Relaxed structures from a DFT study of H on N's site at the threading edge (a-type) dislocation in GaN (P63mc)

They can include metastable forms and reference structures, such as a clean host or a free molecule. Learned potentials proposed many of the starting structures, and made any amorphous part.

The defect in the dipole's cell (Ga340HN339, charge +2), relaxed in r2SCAN:
680
Lattice="27.1075 0 -0.0001 1.6682 27.6389 -0.0003 0 0 10.3674" pbc="T T T"
Ga 19.433 0.196 0.003
Ga 22.788 0.19 0.002
Ga 26.199 0.349 -0.001
Ga 16.033 0.359 0.004
Ga 12.642 0.549 0.001
Ga 19.641 11.184 0.001
Ga 21.186 13.913 0.002
Ga 24.228 13.945 0
Ga 18.195 14.104 0.003
Ga 15.202 14.306 0.001
Ga 22.695 16.65 0.009
Ga 19.795 16.87 0.012
Ga 16.793 17.069 0.011
Ga 13.786 17.256 0.003
Ga 24.026 19.518 0.017
Ga 18.514 19.815 0.042
Ga 26.98 19.871 0.001
Ga 15.445 19.988 0.011
Ga 12.342 20.116 0.002
Ga 17.318 22.657 0.015
Ga 14.079 22.81 0.004
Ga 10.843 22.899 -0.001
Ga 22.765 25.049 0.02
Ga 26.256 25.242 0.005
Ga 19.27 25.255 0.018
Ga 2.563 25.442 -0.001
Ga 15.89 25.428 0.005
Ga 12.549 25.581 0.001
Ga 20.447 22.571 0.145
N 21.159 8.383 1.945
N 24.294 8.405 1.944
N 18.034 8.454 1.946
N 27.406 8.527 1.941
N 14.948 8.609 1.943
N 3.336 8.746 1.932
N 11.936 8.823 1.93
N 6.163 9.154 1.885
N 9.121 9.207 1.878
N 19.648 11.203 1.941
N 22.709 11.162 1.938
N 25.759 11.258 1.936
N 16.623 11.366 1.941
N 1.654 11.473 1.932
N 13.632 11.572 1.936
N 4.588 11.784 1.917
N 10.697 11.845 1.916
N 7.636 11.935 1.91
N 21.191 13.933 1.932
N 24.208 13.981 1.931
N 18.202 14.117 1.941
N 27.193 14.204 1.932
N 15.219 14.335 1.943
N 3.055 14.473 1.928
N 12.238 14.547 1.933
N 6.098 14.638 1.925
N 9.185 14.66 1.926
N 22.679 16.691 1.934
N 19.763 16.843 1.95
N 25.633 16.913 1.922
N 1.501 17.185 1.934
N 13.798 17.279 1.943
N 4.549 17.355 1.933
N 7.642 17.424 1.934
N 10.739 17.396 1.937
N 23.919 19.581 1.934
N 26.937 19.883 1.938
N 2.923 20.056 1.94
N 12.348 20.121 1.947
N 6.058 20.154 1.941
N 9.208 20.176 1.943
N 24.894 22.467 1.933
N 28.195 22.68 1.946
N 4.353 22.824 1.949
N 22.781 0.15 1.97
N 19.435 0.155 1.971
N 16.047 0.312 1.968
N 26.192 0.309 1.962
N 2.499 0.5 1.962
N 12.651 0.511 1.965
N 5.901 0.674 1.967
N 9.263 0.682 1.968
N 17.809 2.929 1.961
N 21.121 2.873 1.96
N 24.439 2.91 1.96
N 0.707 3.052 1.959
N 14.451 3.082 1.961
N 4.126 3.25 1.964
N 11.046 3.285 1.965
N 7.589 3.459 1.978
N 19.512 5.631 1.954
N 22.764 5.614 1.953
N 16.249 5.726 1.956
N 26.037 5.681 1.954
N 2.256 5.837 1.957
N 12.938 5.897 1.958
N 5.673 6.11 1.969
N 9.525 6.173 1.967
N 16.803 17.093 1.951
N 18.55 19.809 1.98
N 15.458 19.999 1.952
N 20.644 22.357 1.979
N 17.352 22.615 1.968
N 14.088 22.794 1.959
N 7.605 22.898 1.951
N 10.846 22.888 1.954
N 22.771 24.989 1.992
N 19.307 25.176 1.98
N 26.251 25.205 1.967
N 2.557 25.408 1.959
N 15.905 25.387 1.967
N 5.919 25.562 1.959
N 9.24 25.617 1.96
N 12.555 25.556 1.963
H 21.263 19.276 2.136
Ga 19.454 2.021 2.591
Ga 22.782 2.015 2.59
Ga 16.095 2.161 2.591
Ga 26.158 2.153 2.59
Ga 2.458 2.34 2.592
Ga 12.705 2.357 2.593
Ga 5.888 2.532 2.595
Ga 9.289 2.544 2.595
Ga 21.133 4.721 2.589
Ga 17.857 4.778 2.588
Ga 24.414 4.757 2.588
Ga 0.63 4.888 2.588
Ga 14.549 4.922 2.588
Ga 4.021 5.085 2.593
Ga 11.165 5.126 2.591
Ga 7.577 5.322 2.631
Ga 19.574 7.472 2.59
Ga 22.735 7.454 2.589
Ga 25.893 7.518 2.589
Ga 16.435 7.565 2.59
Ga 1.907 7.66 2.589
Ga 13.345 7.72 2.589
Ga 4.936 7.874 2.589
Ga 10.346 7.928 2.586
Ga 21.168 10.211 2.592
Ga 24.264 10.233 2.589
Ga 18.086 10.287 2.592
Ga 15.054 10.449 2.589
Ga 27.331 10.36 2.587
Ga 3.231 10.583 2.582
Ga 12.063 10.66 2.583
Ga 6.149 10.948 2.581
Ga 9.147 10.989 2.579
Ga 19.645 13.016 2.595
Ga 22.714 12.972 2.592
Ga 25.768 13.079 2.586
Ga 16.638 13.198 2.59
Ga 1.658 13.307 2.582
Ga 13.655 13.411 2.587
Ga 4.623 13.595 2.583
Ga 7.648 13.73 2.582
Ga 10.682 13.651 2.585
Ga 21.177 15.714 2.592
Ga 24.236 15.778 2.581
Ga 18.191 15.932 2.591
Ga 27.213 16.028 2.585
Ga 15.23 16.172 2.595
Ga 3.08 16.296 2.584
Ga 12.231 16.369 2.589
Ga 6.115 16.452 2.584
Ga 9.183 16.475 2.586
Ga 22.609 18.425 2.642
Ga 25.578 18.713 2.58
Ga 16.901 18.928 2.598
Ga 1.45 19.012 2.586
Ga 13.855 19.109 2.592
Ga 4.524 19.179 2.585
Ga 7.64 19.248 2.585
Ga 10.76 19.223 2.588
Ga 18.94 21.636 2.598
Ga 26.672 21.696 2.589
Ga 15.657 21.827 2.593
Ga 2.776 21.88 2.583
Ga 6.003 21.984 2.584
Ga 9.221 22.007 2.586
Ga 12.435 21.953 2.589
Ga 20.98 24.173 2.6
Ga 24.586 24.305 2.597
Ga 17.538 24.457 2.592
Ga 28.025 24.508 2.59
Ga 14.182 24.632 2.591
Ga 4.281 24.658 2.587
Ga 7.593 24.735 2.588
Ga 10.88 24.727 2.589
Ga 22.768 26.895 2.596
Ga 19.371 27.032 2.592
Ga 26.196 27.057 2.591
Ga 2.507 27.245 2.59
Ga 15.968 27.232 2.593
Ga 5.902 27.406 2.59
Ga 12.589 27.404 2.591
Ga 9.25 27.466 2.59
Ga 7.658 8.447 2.709
Ga 19.822 18.602 2.66
Ga 23.678 21.281 2.74
N 21.134 4.734 4.547
N 17.862 4.791 4.547
N 24.412 4.774 4.546
N 0.624 4.911 4.546
N 14.557 4.94 4.547
N 19.577 7.472 4.537
N 22.733 7.457 4.536
N 25.886 7.519 4.533
N 16.446 7.56 4.534
N 1.891 7.653 4.527
N 13.369 7.706 4.527
N 4.907 7.851 4.518
N 10.387 7.899 4.514
N 7.666 8.152 4.503
N 21.167 10.208 4.533
N 24.267 10.229 4.53
N 18.082 10.277 4.533
N 27.339 10.345 4.526
N 15.051 10.43 4.53
N 3.243 10.564 4.521
N 12.059 10.641 4.522
N 6.168 10.903 4.499
N 9.136 10.949 4.495
N 19.638 13.01 4.531
N 22.716 12.971 4.528
N 25.785 13.062 4.522
N 16.627 13.179 4.531
N 1.679 13.285 4.522
N 13.643 13.39 4.529
N 4.642 13.571 4.515
N 10.67 13.629 4.516
N 7.652 13.71 4.51
N 21.173 15.718 4.516
N 24.258 15.761 4.507
N 18.183 15.92 4.529
N 27.232 16.006 4.523
N 15.224 16.152 4.539
N 3.095 16.277 4.523
N 6.123 16.439 4.522
N 12.223 16.352 4.529
N 9.181 16.462 4.524
N 25.616 18.694 4.501
N 16.888 18.91 4.54
N 1.462 19 4.528
N 13.849 19.096 4.539
N 4.528 19.172 4.53
N 7.64 19.243 4.531
N 10.757 19.215 4.535
N 26.623 21.697 4.548
N 2.761 21.886 4.542
N 5.998 21.99 4.541
N 9.222 22.012 4.543
N 12.44 21.955 4.548
N 4.275 24.678 4.55
N 7.592 24.751 4.549
N 19.455 2.037 4.556
N 22.785 2.034 4.555
N 16.096 2.188 4.553
N 26.158 2.183 4.551
N 2.457 2.373 4.554
N 12.706 2.384 4.556
N 5.89 2.555 4.564
N 9.289 2.564 4.565
N 4.016 5.112 4.555
N 11.173 5.149 4.555
N 7.584 5.333 4.588
N 22.667 18.434 4.552
N 19.825 18.647 4.588
N 23.469 21.301 4.582
N 18.909 21.619 4.563
N 15.664 21.822 4.556
N 20.976 24.244 4.567
N 24.584 24.305 4.567
N 17.541 24.478 4.563
N 28.015 24.525 4.554
N 14.187 24.647 4.556
N 10.882 24.741 4.551
N 22.773 26.906 4.57
N 19.37 27.069 4.559
N 26.196 27.083 4.556
N 2.505 27.276 4.553
N 15.969 27.26 4.557
N 5.903 27.432 4.555
N 12.589 27.425 4.557
N 9.251 27.486 4.556
Ga 19.434 0.194 5.187
Ga 22.79 0.191 5.184
Ga 16.033 0.359 5.187
Ga 26.202 0.354 5.183
Ga 2.507 0.541 5.182
Ga 12.642 0.549 5.184
Ga 5.904 0.7 5.182
Ga 9.261 0.707 5.183
Ga 21.122 2.898 5.18
Ga 24.444 2.941 5.179
Ga 17.806 2.957 5.181
Ga 0.712 3.088 5.179
Ga 14.447 3.115 5.179
Ga 4.13 3.288 5.179
Ga 11.043 3.321 5.178
Ga 7.59 3.472 5.18
Ga 19.513 5.64 5.177
Ga 22.764 5.625 5.177
Ga 16.251 5.735 5.174
Ga 26.036 5.694 5.174
Ga 2.253 5.851 5.17
Ga 12.942 5.907 5.168
Ga 5.678 6.135 5.166
Ga 9.518 6.205 5.163
Ga 18.033 8.441 5.18
Ga 21.159 8.374 5.18
Ga 24.296 8.396 5.179
Ga 27.407 8.511 5.177
Ga 14.951 8.588 5.178
Ga 3.334 8.723 5.176
Ga 11.945 8.798 5.174
Ga 6.203 9.096 5.156
Ga 9.097 9.151 5.15
Ga 22.713 11.141 5.183
Ga 19.64 11.178 5.185
Ga 25.775 11.231 5.179
Ga 16.609 11.336 5.182
Ga 1.674 11.444 5.175
Ga 13.619 11.543 5.177
Ga 4.616 11.752 5.169
Ga 10.678 11.813 5.17
Ga 7.641 11.908 5.167
Ga 21.185 13.901 5.191
Ga 24.234 13.94 5.18
Ga 18.176 14.076 5.188
Ga 27.225 14.166 5.176
Ga 15.196 14.301 5.183
Ga 3.085 14.443 5.174
Ga 12.218 14.52 5.179
Ga 6.113 14.618 5.173
Ga 9.18 14.641 5.174
Ga 22.711 16.6 5.167
Ga 19.733 16.765 5.2
Ga 25.673 16.873 5.181
Ga 16.775 17.061 5.196
Ga 1.534 17.158 5.177
Ga 4.568 17.338 5.177
Ga 13.776 17.255 5.187
Ga 7.646 17.412 5.177
Ga 10.729 17.382 5.181
Ga 24.077 19.576 5.151
Ga 18.435 19.817 5.211
Ga 26.987 19.868 5.175
Ga 15.423 19.987 5.193
Ga 2.945 20.051 5.178
Ga 12.334 20.116 5.185
Ga 6.065 20.153 5.178
Ga 9.205 20.174 5.18
Ga 24.883 22.483 5.181
Ga 17.311 22.659 5.202
Ga 28.2 22.698 5.177
Ga 4.359 22.842 5.179
Ga 14.076 22.811 5.188
Ga 7.607 22.912 5.18
Ga 10.842 22.9 5.183
Ga 22.779 25.043 5.203
Ga 19.271 25.256 5.203
Ga 26.266 25.255 5.188
Ga 2.568 25.447 5.183
Ga 15.889 25.429 5.189
Ga 5.925 25.59 5.181
Ga 9.24 25.64 5.182
Ga 12.548 25.582 5.184
Ga 20.43 22.574 5.322
Ga 21.32 19.354 5.472
N 26.192 0.309 7.147
N 2.5 0.501 7.145
N 12.649 0.514 7.149
N 17.809 2.93 7.145
N 21.121 2.874 7.144
N 24.439 2.91 7.143
N 0.707 3.051 7.143
N 14.449 3.084 7.144
N 4.127 3.25 7.147
N 11.045 3.286 7.149
N 19.512 5.63 7.138
N 22.764 5.614 7.137
N 16.249 5.726 7.139
N 26.037 5.679 7.137
N 2.257 5.835 7.141
N 12.937 5.897 7.142
N 21.159 8.38 7.129
N 24.295 8.401 7.127
N 18.033 8.452 7.129
N 27.408 8.521 7.124
N 14.947 8.607 7.127
N 3.337 8.744 7.116
N 11.935 8.823 7.113
N 6.164 9.153 7.069
N 9.121 9.207 7.062
N 19.647 11.197 7.124
N 22.71 11.155 7.122
N 25.766 11.244 7.118
N 16.62 11.36 7.126
N 1.658 11.467 7.116
N 13.631 11.571 7.119
N 4.59 11.783 7.101
N 10.696 11.844 7.1
N 7.636 11.934 7.094
N 21.189 13.923 7.12
N 24.226 13.945 7.111
N 18.192 14.102 7.128
N 27.202 14.191 7.115
N 15.217 14.332 7.126
N 3.06 14.47 7.112
N 12.237 14.546 7.116
N 6.1 14.637 7.109
N 9.185 14.659 7.11
N 22.718 16.571 7.071
N 19.745 16.785 7.122
N 25.653 16.893 7.119
N 16.798 17.092 7.139
N 1.514 17.182 7.118
N 13.792 17.278 7.127
N 4.555 17.354 7.117
N 7.644 17.423 7.118
N 10.737 17.396 7.121
N 24.105 19.533 7.063
N 18.443 19.824 7.136
N 27.002 19.884 7.118
N 15.421 20.002 7.136
N 2.949 20.06 7.121
N 12.335 20.123 7.13
N 6.066 20.156 7.124
N 9.206 20.177 7.127
N 24.926 22.472 7.144
N 28.207 22.684 7.135
N 4.358 22.827 7.134
N 14.078 22.798 7.143
N 7.605 22.9 7.135
N 10.843 22.89 7.138
N 2.558 25.41 7.143
N 5.92 25.564 7.143
N 9.24 25.619 7.144
N 12.553 25.558 7.146
N 19.434 0.158 7.155
N 22.781 0.151 7.153
N 16.042 0.32 7.15
N 5.901 0.675 7.15
N 9.262 0.684 7.152
N 7.589 3.459 7.162
N 5.674 6.11 7.152
N 9.524 6.173 7.151
N 20.574 22.42 7.154
N 17.326 22.629 7.154
N 22.768 24.99 7.174
N 19.293 25.2 7.164
N 26.25 25.206 7.154
N 15.899 25.394 7.15
N 21.344 19.457 7.34
Ga 22.833 18.298 7.719
Ga 19.454 2.022 7.775
Ga 22.782 2.015 7.774
Ga 16.092 2.166 7.775
Ga 26.158 2.153 7.774
Ga 2.458 2.34 7.776
Ga 12.704 2.359 7.776
Ga 5.888 2.532 7.779
Ga 9.289 2.545 7.779
Ga 21.133 4.721 7.772
Ga 17.857 4.779 7.772
Ga 24.414 4.756 7.771
Ga 0.63 4.887 7.772
Ga 14.548 4.924 7.771
Ga 4.021 5.084 7.777
Ga 11.164 5.126 7.775
Ga 7.577 5.322 7.815
Ga 19.573 7.47 7.774
Ga 22.735 7.452 7.773
Ga 25.893 7.515 7.772
Ga 16.434 7.564 7.774
Ga 1.909 7.657 7.773
Ga 13.344 7.719 7.773
Ga 4.937 7.873 7.773
Ga 10.346 7.928 7.77
Ga 21.167 10.208 7.776
Ga 24.265 10.229 7.774
Ga 18.084 10.284 7.777
Ga 15.052 10.446 7.774
Ga 27.336 10.352 7.771
Ga 3.234 10.58 7.766
Ga 12.063 10.659 7.766
Ga 6.151 10.947 7.764
Ga 9.147 10.989 7.763
Ga 19.643 13.01 7.78
Ga 22.716 12.964 7.775
Ga 25.782 13.058 7.772
Ga 16.632 13.191 7.778
Ga 1.666 13.3 7.766
Ga 13.653 13.409 7.771
Ga 4.626 13.592 7.767
Ga 10.681 13.649 7.768
Ga 7.649 13.729 7.766
Ga 21.183 15.708 7.79
Ga 24.268 15.727 7.781
Ga 18.178 15.913 7.792
Ga 27.234 16.012 7.767
Ga 15.225 16.169 7.778
Ga 3.09 16.292 7.768
Ga 12.228 16.367 7.773
Ga 6.119 16.451 7.768
Ga 9.183 16.474 7.77
Ga 19.705 18.567 7.775
Ga 25.672 18.699 7.782
Ga 16.857 18.934 7.797
Ga 1.489 19.011 7.77
Ga 13.835 19.108 7.779
Ga 4.538 19.179 7.769
Ga 7.642 19.248 7.77
Ga 10.754 19.222 7.773
Ga 23.712 21.208 7.812
Ga 18.908 21.635 7.763
Ga 26.687 21.691 7.77
Ga 15.644 21.829 7.775
Ga 2.782 21.882 7.768
Ga 6.005 21.985 7.768
Ga 9.22 22.008 7.77
Ga 12.429 21.954 7.773
Ga 20.959 24.194 7.782
Ga 24.581 24.3 7.781
Ga 17.532 24.465 7.775
Ga 28.025 24.51 7.772
Ga 14.179 24.635 7.775
Ga 4.281 24.66 7.771
Ga 7.593 24.737 7.771
Ga 10.879 24.728 7.773
Ga 22.768 26.896 7.777
Ga 19.365 27.045 7.776
Ga 26.194 27.056 7.774
Ga 2.507 27.246 7.774
Ga 15.965 27.236 7.776
Ga 5.902 27.407 7.773
Ga 12.587 27.406 7.775
Ga 9.25 27.467 7.774
Ga 7.658 8.446 7.893
Ga 21.494 19.795 9.386
N 22.735 18.384 9.636
N 19.455 2.038 9.74
N 22.785 2.033 9.739
N 16.095 2.188 9.738
N 26.156 2.178 9.735
N 2.456 2.371 9.738
N 12.706 2.385 9.741
N 5.889 2.554 9.748
N 9.289 2.564 9.749
N 21.134 4.734 9.73
N 17.861 4.792 9.731
N 24.412 4.773 9.729
N 0.623 4.91 9.73
N 14.557 4.941 9.731
N 4.016 5.112 9.739
N 11.173 5.149 9.739
N 19.577 7.473 9.721
N 22.733 7.458 9.72
N 25.885 7.519 9.717
N 16.447 7.562 9.718
N 1.891 7.652 9.711
N 13.37 7.707 9.711
N 4.907 7.851 9.701
N 10.388 7.9 9.697
N 7.666 8.153 9.688
N 21.166 10.209 9.717
N 24.266 10.23 9.714
N 18.084 10.28 9.717
N 27.338 10.346 9.711
N 15.055 10.436 9.715
N 3.243 10.564 9.706
N 12.061 10.642 9.706
N 6.168 10.903 9.683
N 9.137 10.95 9.679
N 19.641 13.016 9.715
N 22.715 12.972 9.711
N 25.783 13.064 9.709
N 16.641 13.195 9.719
N 1.678 13.286 9.707
N 13.649 13.393 9.714
N 4.642 13.571 9.699
N 10.673 13.63 9.7
N 7.652 13.71 9.694
N 21.181 15.731 9.715
N 24.24 15.764 9.711
N 18.232 15.964 9.73
N 27.231 16.007 9.705
N 15.239 16.157 9.722
N 3.094 16.279 9.707
N 6.123 16.439 9.706
N 12.23 16.354 9.714
N 9.184 16.462 9.708
N 19.899 18.729 9.713
N 25.61 18.71 9.718
N 16.928 18.924 9.746
N 1.457 19.003 9.715
N 13.863 19.098 9.727
N 4.526 19.173 9.716
N 7.641 19.244 9.717
N 10.762 19.216 9.72
N 23.249 21.191 9.653
N 18.929 21.624 9.741
N 26.558 21.686 9.731
N 15.669 21.824 9.739
N 2.74 21.885 9.728
N 5.992 21.99 9.726
N 9.221 22.012 9.727
N 12.442 21.954 9.732
N 17.542 24.478 9.747
N 28.004 24.519 9.737
N 14.188 24.646 9.74
N 4.271 24.676 9.734
N 10.882 24.74 9.735
N 7.591 24.751 9.733
N 19.369 27.07 9.745
N 26.188 27.071 9.741
N 2.502 27.271 9.737
N 15.969 27.259 9.742
N 5.902 27.43 9.739
N 12.589 27.425 9.741
N 9.251 27.485 9.74
N 7.584 5.332 9.772
N 20.973 24.248 9.758
N 24.55 24.278 9.751
N 22.771 26.908 9.752
Ga 9.518 6.206 10.347
Ga 6.203 9.096 10.339
Ga 9.097 9.151 10.334
Ga 2.505 0.539 10.366
Ga 5.903 0.699 10.366
Ga 9.261 0.707 10.366
Ga 21.122 2.898 10.364
Ga 24.444 2.94 10.363
Ga 17.806 2.958 10.364
Ga 0.711 3.086 10.363
Ga 14.446 3.115 10.363
Ga 4.129 3.287 10.363
Ga 11.043 3.321 10.362
Ga 7.59 3.471 10.364
Ga 19.513 5.641 10.361
Ga 22.764 5.625 10.361
Ga 16.251 5.736 10.358
Ga 26.036 5.694 10.358
Ga 2.252 5.851 10.354
Ga 12.942 5.908 10.352
Ga 5.677 6.134 10.35
Ga 18.034 8.444 10.364
Ga 21.159 8.375 10.364
Ga 24.295 8.396 10.363
Ga 27.407 8.511 10.362
Ga 14.953 8.592 10.362
Ga 3.334 8.723 10.36
Ga 11.946 8.799 10.358
Ga 22.712 11.144 10.366
Ga 25.774 11.233 10.364
Ga 16.615 11.345 10.366
Ga 1.673 11.444 10.359
Ga 13.621 11.545 10.361
Ga 4.616 11.752 10.353
Ga 10.679 11.814 10.354
Ga 7.641 11.908 10.351
Ga 27.223 14.168 10.361
Ga 3.085 14.444 10.358
Ga 12.221 14.521 10.363
Ga 6.113 14.618 10.357
Ga 9.181 14.642 10.358
Ga 25.668 16.87 10.358
Ga 1.531 17.159 10.362
Ga 4.567 17.339 10.361
Ga 7.647 17.412 10.361
Ga 10.733 17.382 10.365
Ga 2.941 20.051 10.365
Ga 6.065 20.153 10.364
Ga 9.208 20.174 10.365
Ga 24.804 22.458 10.354
Ga 28.172 22.695 10.361
Ga 4.35 22.84 10.363
Ga 7.604 22.911 10.364
Ga 5.923 25.588 10.365
Ga 9.24 25.639 10.366
